crystal, symmetry, theory, remark, energy relative to the P-3m1 ordering with 67% unlike pairs [meV/atom]
Ti3Ru4Ni2Al3, P3m1, PBEsol+SOC, doubtful: it includes the strain energy of another functional's geometry, 4.809